We ran PET-MAD-S 1.6 (machine-learned potential) on ordered Ge$_{2.5}$Si$_{0.5}$N$_{4}$ (space group F$\bar{4}$3m, no. 216) and found that its V/N is 10 A^3/atom. We ran PET-OMat-S (machine-learned potential) on the titanium vanadium molybdenum nitride TiVMoN$_{3}$ (space group P3m1, no. 156) (pressurized to 4 GPa) and found that its V/N is 9 A^3/atom.